First-principles data

Calculations on orthorhombic K2InCl5·H2O (No. 62) with r²SCAN yield an average Bader volume of K of 22.7 Å^3, an average Bader volume of In of 13.0 Å^3, an average Bader volume of O of 17.9 Å^3, an average Bader volume of H of 2.0 Å^3 and an average Bader volume of Cl of 34.3 Å^3.
Calculations on rhombohedral Ca4PuH10 (No. 166) with r²SCAN yield an average Bader volume of Ca of 13.6 Å^3, an average Bader volume of Pu of 23.4 Å^3 and an average Bader volume of H of 11.8 Å^3.
Calculations on MnAu6Zn12 (R-3) with r²SCAN yield an average Bader volume of Mn of 10.9 Å^3, an average Bader volume of Au of 20.9 Å^3 and an average Bader volume of Zn of 13.4 Å^3.
With r²SCAN, we obtain for tetragonal Li3Ni2H7 (No. 139) an average Bader volume of Li of 3.5 Å^3, an average Bader volume of Ni of 12.1 Å^3 and an average Bader volume of H of 7.3 Å^3.
With r²SCAN+rVV10, we obtain for monoclinic Ca2GaBr (No. 11) an average Bader volume of Ca of 15.9 Å^3, an average Bader volume of Ga of 37.8 Å^3 and an average Bader volume of Br of 38.0 Å^3.
With r²SCAN+rVV10, we obtain for Ba2CdUS6 (C2/m) an average Bader volume of Ba of 27.6 Å^3, an average Bader volume of Cd of 15.8 Å^3, an average Bader volume of U of 16.9 Å^3 and an average Bader volume of S of 28.8 Å^3.
Calculations on KTeF5 (Pbcm) with r²SCAN yield an average Bader volume of K of 18.8 Å^3, an average Bader volume of Te of 18.2 Å^3 and an average Bader volume of F of 16.0 Å^3.
With r²SCAN, we obtain for rhombohedral Mn3TiSe6 (No. 146) an average Bader volume of Mn of 11.6 Å^3, an average Bader volume of Ti of 10.0 Å^3 and an average Bader volume of Se of 28.2 Å^3.
With r²SCAN+rVV10, we obtain for tetragonal TlLa5Te4 (No. 87) an average Bader volume of Tl of 44.5 Å^3, an average Bader volume of La of 25.0 Å^3 and an average Bader volume of Te of 43.0 Å^3.
With r²SCAN+U, we obtain for monoclinic FeIn3Ti2O10 (No. 4) an average Bader volume of Fe of 7.7 Å^3, an average Bader volume of In of 12.0 Å^3, an average Bader volume of Ti of 6.8 Å^3 and an average Bader volume of O of 12.5 Å^3.
With r²SCAN+rVV10, we obtain for BaTiS3 (P21/m) an average Bader volume of Ba of 26.5 Å^3, an average Bader volume of Ti of 9.4 Å^3 and an average Bader volume of S of 28.4 Å^3.
Calculations on orthorhombic La2ZnScSe5 (No. 36) with r²SCAN yield an average Bader volume of La of 22.2 Å^3, an average Bader volume of Zn of 13.5 Å^3, an average Bader volume of Sc of 11.2 Å^3 and an average Bader volume of Se of 30.3 Å^3.
With r²SCAN+rVV10, we obtain for monoclinic C15H19NO3 (No. 4) an average Bader volume of C of 8.7 Å^3, an average Bader volume of H of 6.3 Å^3, an average Bader volume of O of 16.1 Å^3 and an average Bader volume of N of 10.4 Å^3.
Calculations on cubic SrCu3Zr4O12 (No. 204) with r²SCAN+U yield an average Bader volume of Sr of 15.1 Å^3, an average Bader volume of Cu of 10.5 Å^3, an average Bader volume of Zr of 9.9 Å^3 and an average Bader volume of O of 12.6 Å^3.
Calculations on YNiGa5 (P4/mmm) with r²SCAN yield an average Bader volume of Y of 14.7 Å^3, an average Bader volume of Ni of 14.2 Å^3 and an average Bader volume of Ga of 18.3 Å^3.
Calculations on rhombohedral Ca6N2Se3 (No. 167) with r²SCAN yield an average Bader volume of Ca of 13.7 Å^3, an average Bader volume of N of 19.8 Å^3 and an average Bader volume of Se of 39.3 Å^3.
With r²SCAN, we obtain for orthorhombic Zr4AgAuC2 (No. 38) an average Bader volume of Zr of 14.2 Å^3, an average Bader volume of Ag of 22.4 Å^3, an average Bader volume of Au of 25.6 Å^3 and an average Bader volume of C of 14.6 Å^3.
Calculations on monoclinic SrRhZn11 (No. 12) with r²SCAN yield an average Bader volume of Sr of 17.8 Å^3, an average Bader volume of Rh of 19.0 Å^3 and an average Bader volume of Zn of 15.4 Å^3.
Calculations on lacunar spinel AlV4S8 (No. 216) with r²SCAN yield an average Bader volume of Al of 5.4 Å^3, an average Bader volume of V of 9.2 Å^3 and an average Bader volume of S of 23.2 Å^3.
Calculations on monoclinic BiScS2 (No. 13) with r²SCAN+rVV10 yield an average Bader volume of Bi of 33.0 Å^3, an average Bader volume of Sc of 9.8 Å^3 and an average Bader volume of S of 27.4 Å^3.
With r²SCAN, we obtain for triclinic RuP2O7 (No. 2) an average Bader volume of Ru of 10.5 Å^3, an average Bader volume of P of 2.8 Å^3 and an average Bader volume of O of 14.9 Å^3.
With r²SCAN+rVV10, we obtain for orthorhombic FrAlCl4 (No. 62) an average Bader volume of Fr of 42.8 Å^3, an average Bader volume of Al of 4.5 Å^3 and an average Bader volume of Cl of 36.0 Å^3.
With r²SCAN, we obtain for cubic Nd3Ni6Si2 (No. 229) an average Bader volume of Nd of 19.4 Å^3, an average Bader volume of Ni of 13.7 Å^3 and an average Bader volume of Si of 17.0 Å^3.
With r²SCAN+U, we obtain for orthorhombic Ba3Cr2TaO9 (No. 40) an average Bader volume of Ba of 21.3 Å^3, an average Bader volume of Cr of 7.2 Å^3, an average Bader volume of Ta of 8.9 Å^3 and an average Bader volume of O of 12.4 Å^3.
Calculations on monoclinic NaAl(SeO4)2 (No. 12) with r²SCAN yield an average Bader volume of Na of 9.0 Å^3, an average Bader volume of Al of 3.2 Å^3, an average Bader volume of Se of 8.1 Å^3 and an average Bader volume of O of 15.3 Å^3.
With r²SCAN, we obtain for tetragonal SrMg2Ni2 (No. 139) an average Bader volume of Sr of 19.4 Å^3, an average Bader volume of Mg of 8.3 Å^3 and an average Bader volume of Ni of 32.5 Å^3.
With r²SCAN, we obtain for trigonal Tl3Cd2SnF9 (No. 164) an average Bader volume of Tl of 30.0 Å^3, an average Bader volume of Cd of 13.8 Å^3, an average Bader volume of Sn of 18.6 Å^3 and an average Bader volume of F of 15.3 Å^3.
Calculations on monoclinic RbAcGeSe4 (No. 11) with r²SCAN+rVV10 yield an average Bader volume of Rb of 29.0 Å^3, an average Bader volume of Ac of 25.6 Å^3, an average Bader volume of Ge of 14.8 Å^3 and an average Bader volume of Se of 37.5 Å^3.
Calculations on tetragonal Mg2Ag5Sn (No. 139) with r²SCAN yield an average Bader volume of Mg of 6.3 Å^3, an average Bader volume of Ag of 22.2 Å^3 and an average Bader volume of Sn of 24.0 Å^3.
Calculations on tetragonal Cr3Pd12Ag (No. 123) with r²SCAN yield an average Bader volume of Cr of 10.7 Å^3, an average Bader volume of Pd of 16.0 Å^3 and an average Bader volume of Ag of 15.0 Å^3.
With r²SCAN, we obtain for orthorhombic MgAg7Zn5 (No. 44) an average Bader volume of Mg of 7.7 Å^3, an average Bader volume of Ag of 19.7 Å^3 and an average Bader volume of Zn of 14.0 Å^3.
With r²SCAN, we obtain for tetragonal WPt3 (No. 139) an average Bader volume of W of 12.8 Å^3 and an average Bader volume of Pt of 16.0 Å^3.